DFT results

Calculations on the decomposition of the HF adsorbate to F and H adatoms on molybdenum (110) with RPBE//rev-vdW-DF2 yield an energy barrier for the surface reaction from the adsorbed initial state of 0.16 eV and a transition-state energy relative to the gas-phase reactant of 0.11 eV.

With r2SCAN, we obtain for an O atom (bonded to 2 Ga and 2 Zn; 3.62 Å from the defect) at interstitial H (charge +1; as a hydroxyl; nearest metals Zn at 2.4 Å, In at 2.7 Å, Zn at 2.9 Å, Ga at 3.0 Å and Zn at 3.0 Å) in amorphous InGaZnO4 quenched at 3 K/ps (remark: not checked against measurements; a learned potential made the glass; includes a lasting rearrangement of the glass; without the cell's charged background, about 0.2 eV higher per unit of positive charge; with the core hole its sign may differ) an initial-state ΔBE(O 1s) vs. the O mean in the defect-free film of 0.64 eV and an initial-state ΔBE(O 1s) vs. the same atom without the defect of -0.08 eV.

With r2SCAN with half a core hole, we obtain for an O atom (neighbours Ga at 1.79 Å (which has 4 O), Zn at 2.03 Å (4 O), In at 2.06 Å (5 O); 2.32 Å from the defect) at an O vacancy (charge +2; the missing O was bonded to 2 In, 1 Ga and 1 Zn; nearest metals Ga at 2.1 Å, In at 2.4 Å, In at 2.5 Å, Zn at 2.7 Å and In at 3.0 Å) in amorphous 4:2:3 indium-gallium-zinc oxide (broadening width 1 eV, energies corrected to reproduce the experimental peak in ZnO) (remark: not checked against measurements; a learned potential made the glass) an absolute height of the 1st of 2 peaks in the oxygen K-edge absorption spectrum of 1.38 Mb and a maximum cross-section σ_max of O K-edge absorption peak 2 of 2 of 0.48 Mb.

Calculations on a Cl atom (in BCl2; bonded to B; one of 2 alike) of the adsorbed product of the step O-H* + BCl3 → O-BCl2* + HCl on non-crystalline SiO2 carrying 4.1 OH per nm² of surface (surface coverage 0.69 nm⁻²) with HSE06 ΔSCF on r2SCAN+rVV10 geometries (remark: its lab check passed, but had no case like this; one small patch, and a learned potential made the glass; the surface is metastable, as it has a lower form; the product may have lower forms) yield a binding energy E_b of the chlorine 2p3/2 level with respect to the vacuum level of the surface without adsorbates (calibrated to one measured line) of 206.15 eV.

With harmonic transition-state theory on optB88-vdW//rev-vdW-DF2, we obtain for the reaction SiCl3CH2CHCH2* → SiCl2CH2CHCH2* + Cl* on Si-terminated IrSi(011) (axes b < a < c) (remark: the same calculation in rev-vdW-DF2 missed its lab check on barriers) a lg(k_fwd/s⁻¹) at 200 °C of 1.7, a lg(k_fwd/s⁻¹) at 300 °C of 3.6, a lg(k_fwd/s⁻¹) at 400 °C of 4.8, a log10 of the reverse rate constant in s⁻¹ at 300 °C, per site at unit coverages of -9.4 and a log10 of the reactive sticking coefficient at 300 °C of -4.8.

Calculations on an O atom (bonded to 3 In and 1 Zn at 2.08 to 2.34 Å) in amorphous ternary oxide containing indium and zinc in a mole ratio of 2 to 1 (defect-free quenched configuration #2) with LAK on r2SCAN geometries (remark: such values missed their lab check; a learned potential made the glass) yield an oxygen-17 quadrupolar coupling C_Q of 2.59 MHz.

Calculations on the SnF3 + NH2 dissociation channel of the isolated SnF3(NH2) molecule with ωB97M-V//ωB97X-D3(BJ) (remark: not checked against measurements) yield a BDE(0 K) of 3.10 eV.

With RPBE, we obtain for a single Ta adatom on bare RuO2(110) (including any reaction with the surface) (remark: the same calculation in r2SCAN+rVV10 missed its lab check; it reacts with the surface, and a lower structure may well be missing; the slab's magnetism may be an artefact) an atomic binding energy to the surface, referenced to the atom in vacuum (positive if bound) of 10.40 eV.

With PBEsol, we obtain for the aluminum oxide Al2O3 (space group R-3c) (corundum structure, uniaxial tension along [2-1-13], all other stress components relaxed) a tensile Cauchy stress σ at a strain of 1% of 3.86 GPa, a tensile Cauchy stress σ at a strain of 2.5% of 9.37 GPa, a tensile Cauchy stress σ at a strain of 5% of 17.4 GPa, a tensile Cauchy stress σ at a strain of 7.5% of 23.6 GPa, a tensile Cauchy stress σ at a strain of 8.8% of 25.3 GPa and a tensile Cauchy stress σ at a strain of 10% of 26.1 GPa.

With r2SCAN+rVV10, we obtain for a free-standing (-111) film of 5 cation layers cut from monoclinic (P21/c) Hf0.5Zr0.5O2 (Hf and Zr in alternate planes, with 1 × (O added as a peroxide) on each face per 44 Å² cell) (remark: not checked against measurements) a cation interlayer distance d_1,2, counted from the higher-vacuum-level face of 3.172 Å, a cation interlayer distance d_2,3, counted from the higher-vacuum-level face of 3.150 Å, a cation interlayer distance d_3,4, counted from the higher-vacuum-level face of 3.151 Å and a cation interlayer distance d_4,5, counted from the higher-vacuum-level face of 3.170 Å.

Calculations on dissociative ionization of gas-phase NOI by electron impact to give NI⁺ + O + 2e⁻ with B2GP-PLYP-D3(BJ)//ωB97X-D3(BJ) (remark: not checked against measurements) yield a 0 K thermochemical threshold energy of 15.39 eV.

Calculations on C6H6 on Si-precovered (17.6 nm⁻²), Si-terminated C54-TiSi2(111) (A = 1.82 nm²) with r2SCAN+rVV10//rev-vdW-DF2 (remark: the same calculation in rev-vdW-DF2 missed its lab check on clean surfaces; the layer is metastable) yield an adsorption energy, with more negative values meaning stronger binding of -0.46 eV.

Calculations on the removal of one surface atom as SiBr(g) on Si(110) with top-site H termination (one H per top Si atom) and 2.4 Br per nm² substituted for H (cell area 1.25 nm²) with RPBE//r2SCAN+rVV10 (remark: not checked against measurements; an upper bound) yield an energy of removal at the most favourable site found, using surface ligands where any are needed of 4.44 eV.

With r2SCAN on HSE06 geometries, we obtain for the vacancy–C complex (V_Si–C_Si) in zinc-blende GeSi (an ordered alloy, charge +1, spin 1/2, about Cs symmetry, nucleus: Si with 4 Ge at 2.39 to 2.44 Å, 5.63 Å from the atom with the most spin) (remark: sensitive to the k-mesh; the isotropic part lacks core polarization) an isotropic part of the ²⁹Si hyperfine tensor of -18.3 MHz and a b(²⁹Si) (A∥ = a + 2b) of -2.77 MHz.

With CCSD(T)//ωB97X-D3(BJ), we obtain for the PH2⁺ + SH + 2e⁻ channel in electron ionization of gas-phase PH2(SH) (remark: not checked against measurements) a 0 K thermochemical threshold energy of 12.53 eV.

Calculations on the gas-phase dissociative ionization e⁻ + Al(OH)2 → Al(OH)⁺ + OH + 2 e⁻ with r2SCAN-D4//ωB97X-D3(BJ) (remark: not checked against measurements) yield a 0 K thermochemical threshold energy of 12.29 eV.

Calculations on gaseous Cu(acac)(OH2) (name: (acetylacetonato)(aqua)copper) with binary-encounter-Bethe (BEB) theory on Hartree-Fock orbitals with an ωB97M-V threshold (remark: not checked against measurements; its ionization threshold is unsure; Hartree-Fock's electronic state may differ from DFT's) yield a peak electron-impact total ionization cross section (TICS) of 19.1 Å² and an electron energy at which the ionization cross section peaks of 92 eV.

With DD-PBE0 on HSE06 geometries, we obtain for N on O's site in HfSiO4 (space group I41/amd) (charge +3, spin 1, about C1 symmetry) (remark: this charge is never the stable one; a lower, rearranged state exists) a total hafnium spin population of 0.02 electrons, a total nitrogen spin population of 1.51 electrons, a total oxygen spin population of 0.46 electrons and a total silicon spin population of 0.02 electrons.

With r2SCAN+rVV10, we obtain for a single Ru adatom on Rh(111) under 1.5% of biaxial tension (remark: this method missed its lab check on metal adatoms; functionals disagree on its spin; the slab's magnetism may be an artefact) an adatom adsorption energy, E_ads = E(slab+atom) − E(slab) − E(atom) of -4.658 eV.

Calculations on Mn incorporated on the Zr sublattice in baddeleyite (O2Zr) with HSE06 (remark: less sure for a partly filled d or f shell; the carriers may be the host's own; a charge may not be stable; the host's gap may be too narrow; this method missed its lab check) yield an ε(3+/+) − E_v of 0.69 eV and an E_c − ε(3+/+) of 4.57 eV.

Calculations on the reaction Ru(Me-amd)(CO)2* → Ru(CO)2* + Me-amd* on Ru(10-15) (Me-amd: N,N'-dimethylacetamidinate) with rev-vdW-DF2 yield a Ru–N distance in the transition state, breaking bond of 2.76 Å, an imaginary frequency of the transition state (magnitude, rigid slab) of 46 cm⁻¹, a net charge on the adsorbate at the saddle point (Bader partitioning) of -0.71 e and a ZPE(TS) − ZPE(reactant state) of 0.01 eV.

With LAK, we obtain for Ca2Pd2Cd intermetallic (space group Immm) (crystal structure from r²SCAN, cell edges a, b, c in order of increasing length) an areal ballistic conductance for transport normal to the (001) plane of 0.411 ×10¹⁵ S/m², an areal ballistic conductance for transport normal to the (100) plane of 0.592 ×10¹⁵ S/m², an areal ballistic conductance for transport normal to the (010) plane of 0.505 ×10¹⁵ S/m², an areal ballistic conductance for transport normal to the (110) plane of 0.581 ×10¹⁵ S/m², an areal ballistic conductance for transport normal to the (101) plane of 0.594 ×10¹⁵ S/m² and an areal ballistic conductance for transport normal to the (011) plane of 0.492 ×10¹⁵ S/m².

Calculations on a single Ru-for-Si substitution in the terminating Si plane of ZrSi2(021) (axes c < a < b) with RPBE on rescaled rev-vdW-DF2 geometries (remark: the same calculation in rev-vdW-DF2 missed its lab check on pure metals) yield an E_f(Ru_Si) with respect to solid Ru and Si of 1.42 eV and an E_seg (vs. equivalent site 5.6 Å deep, negative when this site is preferred) of -0.09 eV.

Calculations on an isolated pair of neutral Mg and Ga atoms (lowest electronic state found, head-on collision, by centre-of-mass energy) with scalar-relativistic ωB97M-V (remark: not checked against measurements) yield a distance of closest approach r_0 at E = 1000 eV of 0.451 Å and a distance of closest approach r_0 at E = 3000 eV of 0.2982 Å.